Within RPBE at r2SCAN's lattice, the H-H pair (Hᵢ–Hᵢ) in rhombohedral perovskite LaAlO₃ (0 charge state, Ci symmetry) is found to have a bond length H-H (at the defect) of 0.763 Å.